Calculated properties

Within DFT (r2SCAN), rhombohedral CLa₈N₃O₄ (space group R3̄m) is found to have a mean Bader basin volume V_Bader of La of 20.5 Å3, a mean Bader basin volume V_Bader of C of 18.6 Å3, a mean Bader basin volume V_Bader of O of 14.5 Å3 and a mean Bader basin volume V_Bader of N of 16.3 Å3.

Within DFT (r2SCAN), monoclinic Ac₂CaO₆Pb (space group P2₁/c) is found to have a splitting of the top two valence bands of 0.08 eV.